Computed values

HSE predicts that Ca₂Mg₂CuSe₅ (Imm2) (remark: doubtful: it includes the strain energy of another functional's geometry) has a ΔH_mix relative to Mg₄CuSe₅ (Immm) and Ca₄CuSe₅ (Immm) of 30.34 meV per atom.